Simulation summary

According to DFT-r2SCAN, an O atom (bonded to 1 In and 2 Ga; 2.99 Å from the defect) at an O vacancy with two H 2.1 and 4.1 Å away (charge +2; as one H on metal and a hydroxyl; the missing O was bonded to 1 In and 2 Ga; the metals nearest to the vacant site are Ga at 2.4 Å, In at 2.5 Å, Ga at 2.6 Å, In at 3.2 Å and In at 3.3 Å) in a-InGaZnO (In:Ga:Zn = 3:2:1) (remark: such values missed their lab check; a learned potential made the glass) has a NQCC C_Q for ¹⁷O of 5.60 MHz and a quadrupole asymmetry parameter η of 0.47.